DFT results

DFT (LDA) predicts that Bi6MoO12 [R-3] (remark: doubtful: it includes the strain energy of another functional's geometry) has a formation energy of -1.64 eV atom⁻¹. DFT-PBEsol gives the (100) surface of AgZn2GaO4 [I-42m] (4.8 Å film) an E_vac − E_CBM of 5.61 eV. DFT-PBEsol gives GdBiSO2 [Cm] a formation energy of -1.87 eV atom⁻¹. DFT (r2SCAN) gives a sheet of InSe an average electron effective mass of 0.19 m₀.